Crystal  Space group  Case  Functional  Remark  Result
tin silicide SnSi₅  Cmc2₁  In_Si center (site 2 of 5), substituted fraction x = 1/30  r2SCAN+SOC  -  energy of substitution 0.73 eV
Cd3In2GeO8  P1  Ga substituting for Cd (site 1 of 3), 1 in 6  PBEsol  -  energy of substitution -1.95 eV
lead tin selenide Pb₄SnSe₅  C2/m  (100) surface plane, 18.6 Å slab  PBEsol  -  electron affinity (EA) 4.07 eV
FeCo₅Al₄ intermetallic  P4/mmm  -  PET-OMat-S (machine-learned potential)  -  atomic volume 11.6 Å3/atom
strontium lead tin selenide SrPb₂Sn₃Se₉  C2  -  LDA  -  computed band gap 0.00 eV
Pt₂Cu₃ intermetallic  C2/m  neutral V_Pt center, supercell of 30 atoms, under platinum-rich conditions  MACE-MPA-0 (machine-learned potential)  -  defect formation enthalpy ΔH_f 1.24 eV
Hf₅S₅Se₃Te₂  Cm  neutral Se_Te center (site 1 of 2), 30 atoms/cell  r2SCANh  -  computed largest energy gap near the Fermi level 0.926 eV; computed HOMO-LUMO energy gap ΔE_HL 0.926 eV
Mn₂CoAl intermetallic  F4̄3m  Au_Co center, substituted fraction x = 1/8  PBEsol  doubtful: the moment doesn't fit the electron count, so bands are partly filled on this k-mesh  cell spin magnetic moment 17.68 μ_B; largest atomic spin magnetic moment 2.524 μ_B
ZrTi₅ intermetallic  P6̄2m  (101̄0) surface plane, 17.7 Å slab  BEEF-vdW  doubtful: it includes the strain energy of another functional's geometry  surface energy γ 2.06 J/m^2
Cu₂CdSiS₂Te₂  Fmm2  -  HSE06  -  computed min. direct gap 1.297 eV
Hf5MnFe4  P4/mmm  (101) surface, 12.2 Å film  PBEsol  -  E_vac − E_F 3.91 eV
Pd₃Au intermetallic  I4/mmm  neutral Au_Pd center (site 1 of 2), 32 atoms/cell  r2SCAN  -  average outward movement of the atoms coordinating the defect site 0.016 Å; largest displacement of a host atom 0.019 Å
FeBi2SnO6  P21/c  (010) surface, 12.0 Å film  HSE06  -  VBM depth below vacuum 5.73 eV
manganese cobalt oxide Mn₂CoO₆  P3̄1m  free-standing 2D crystal, thickness of 2 layers  HSE06+D3(BJ)  -  magnetic moment per atom 0.78 μB/atom
Pt2PdGe  Fmmm  Cu substituting for Pt (13-fold site), 1 in 16  r2SCAN  -  energy of substitution 0.24 eV
magnesium iron phosphide MgFe₆P₄  P6̄m2  -  SevenNet-0 (machine-learned potential)  -  E_f -0.59 eV/atom